Y2Mn2O7 (space group Fd-3m), -0.75% biaxial strain in the (001) plane by SevenNet-l3i5 (machine-learned potential) -> E(ε) − E(0) 1.334 meV/atom, avg. in-plane stress (+ = tension) -2.483 GPa
InBAs₂ (space group P4̄m2, no. 115), (001) plane strained biaxially by +1.5% by PET-OMAD-S (machine-learned potential) -> E(ε) − E(0) 2.150 meV/atom, avg. in-plane stress (+ = tension) 1.361 GPa
Co3NiSi8 (space group C2/m), +2% uniaxial strain along [100] by GFN1-xTB (tight binding) -> E(ε) − E(0) 2.230 meV/atom, uniaxial tensile stress (negative in compression) 2.476 GPa
PbSiGe₂ (space group P4̄m2, no. 115), (001) plane strained biaxially by -1% by PET-MAD-S 1.6 (machine-learned potential) -> E(ε) − E(0) 1.510 meV/atom, avg. in-plane stress (+ = tension) -0.928 GPa
Sc₄Al₃N₇ (space group Immm, no. 71), (001) plane strained biaxially by -2.4% by MACE-MPA-0 (machine-learned potential) -> E(ε) − E(0) 19.23 meV/atom, avg. in-plane stress (+ = tension) -12.93 GPa
Ba₂TiSi₂O₈ (space group P4bm, no. 100), (100) plane strained biaxially by -1.5% by DFT-LDA -> E(ε) − E(0) 3.008 meV/atom, avg. in-plane stress (+ = tension) -2.190 GPa
wurtzite aluminium nitride (space group P6₃mc, no. 186), (101̄0) plane strained biaxially by -1.6% by PET-MAD-S 1.6 (machine-learned potential) -> E(ε) − E(0) 6.792 meV/atom, avg. in-plane stress (+ = tension) -6.668 GPa
CdZn₅S₆ (space group P3m1, no. 156), (0001) plane strained biaxially by +1.5% by MACE-MPA-0 (machine-learned potential) -> E(ε) − E(0) 3.709 meV/atom, avg. in-plane stress (+ = tension) 1.823 GPa